{"compound": "Lu2TiO5", "space_group": "P21/c", "system": "no spin", "method": "DFT-r2SCAN", "E_f [eV per atom]": -3.66}
{"compound": "Co1 Mn1 O5 Y1", "space_group": "Pbam, #55", "method": "r2SCAN+U", "volume [A^3/atom]": 10.7}
{"compound": "Hf1 Sb1 Tc1", "space_group": "I4/mmm, #139", "method": "DFT-r2SCAN", "volume [A^3/atom]": 20.3}
{"compound": "Fe2 Ga2 Mn6 Si1 Ti6 V1", "space_group": "C2/m, #12", "method": "DFT-r2SCAN", "max. atomic moment [μB]": 2.51, "volume magnetization μ0M [T]": 0.03, "spin polarization ratio at the Fermi energy (absolute value) [%]": 12}
{"compound": "In1 Mn1 Pd2(2 1 1)", "space_group": "Fm-3m, #225", "method": "DFT-r2SCAN", "specific surface energy [J/m^2]": 1.37}
{"compound": "O5 Ti1 W1", "space_group": "P2_1/c, #14", "method": "DFT-r2SCAN", "crystal density [g/cm^3]": 6.58, "energy above the lowest-energy combination of other phases [meV atom⁻¹]": 29, "E_coh [eV per atom]": 6.56}
{"compound": "cupric tungstate (CuWO4)", "space_group": "P2/c, #13", "method": "r2SCAN+U", "E_f [eV per atom]": -1.73, "expt.": "CuWO4 (P-1): formation enthalpy = -1105 kJ/mol (298 K)"}
{"compound": "bixbyite lanthanum sesquioxide", "system": "non-spin-polarized", "method": "DFT-r2SCAN", "crystal density [g/cm^3]": 5.88, "E_coh [eV per atom]": 6.96, "expt.": "La2O3 (P-3m1): cohesive energy = 6.98 eV per atom (atomization enthalpy at 298 K, from measured heats, thermochemical cycle); La2O3 (cubic, Ia-3): density = 5.898 g/cm³"}
{"compound": "TeS7", "space_group": "P21", "method": "r2SCAN+rVV10", "crystal density [g/cm^3]": 2.61, "energy above the lowest-energy combination of other phases [meV atom⁻¹]": 32, "E_coh [eV per atom]": 2.97}
{"compound": "As6 Ga8 Pb1 Te1(1 1 0)", "space_group": "F-43m, #216", "method": "DFT-r2SCAN", "specific surface energy [J/m^2]": 0.53}
{"compound": "Al1 Ni18 O38(0001)", "space_group": "R-3, #148", "system": "non-spin-polarized", "method": "DFT-r2SCAN", "work function φ [eV]": 8.63}
{"compound": "Cd2Al4SnGeAs8", "space_group": "P-42m", "method": "r2SCAN+rVV10", "shear modulus [GPa]": 35, "tensile modulus [GPa]": 91}
{"compound": "MnBe", "space_group": "P4/mmm", "system": "no spin", "method": "DFT-r2SCAN", "volume [A^3/atom]": 9.3}
{"compound": "Ba2 Cu1 Mn3 Sb3 Te1", "space_group": "P4/nmm, #129", "method": "DFT-r2SCAN", "calculated bandgap [eV]": 0.44}
{"compound": "Al3 B7 N2 O12", "space_group": "P3m1, #156", "method": "DFT-r2SCAN", "high-frequency dielectric constant ε∞ (r2SCAN)": 2.99}
{"compound": "K2Co(SeO4)2·2H2O", "space_group": "P-1, #2", "method": "r2SCAN+U", "E_f [eV per atom]": -1.29}
{"compound": "iron(III) oxyfluoride (FeOF)", "space_group": "P6_3/mmc, #194", "method": "r2SCAN+U", "E_f [eV per atom]": -2.02}
{"compound": "NiPd8In3", "space_group": "Fmmm", "method": "DFT-r2SCAN", "remark": "the magnetic order is undecided", "max. atomic moment [μB]": 0.71, "volume magnetization μ0M [T]": 0.00, "spin polarization ratio at the Fermi energy (absolute value) [%]": 0.00, "energetic preference for ferromagnetism over the lowest-lying alternative ordering [meV per magnetic atom]": -2}
{"compound": "C4 Fe3 Mn5", "space_group": "Amm2, #38", "method": "DFT-r2SCAN", "volume [A^3/atom]": 9.7}
{"compound": "C1 Mn2 N1", "space_group": "P-4m2, #115", "method": "DFT-r2SCAN", "max. atomic moment [μB]": 2.63, "volume magnetization μ0M [T]": 0.00, "spin polarization ratio at the Fermi energy (absolute value) [%]": 0.00, "energetic preference for ferromagnetism over the lowest-lying alternative ordering [meV per magnetic atom]": -38}
{"compound": "Al4 B14 Cr14 Ni3", "space_group": "Cmmm, #65", "method": "DFT-r2SCAN", "total magnetic moment per atom [Bohr magnetons per atom]": 0.00}
{"compound": "As3 Ba2 Fe2 P1 Zn2", "space_group": "P4mm, #99", "method": "DFT-r2SCAN", "max. atomic moment [μB]": 2.77, "volume magnetization μ0M [T]": 0.00, "spin polarization ratio at the Fermi energy (absolute value) [%]": 0.00, "energetic preference for ferromagnetism over the lowest-lying alternative ordering [meV per magnetic atom]": -360}
{"compound": "Fe2CoPt", "space_group": "P4/mmm", "method": "DFT-r2SCAN", "crystal density [g/cm^3]": 11.95, "energy above the lowest-energy combination of other phases [meV atom⁻¹]": 29, "E_coh [eV per atom]": 5.19, "density of states at the Fermi level [per eV per atom]": 0.45}
{"compound": "Cr1 Fe1 La2 O6", "space_group": "P2_1/c, #14", "method": "r2SCAN+U", "crystal density [g/cm^3]": 6.65, "energy above the lowest-energy combination of other phases [meV atom⁻¹]": 9}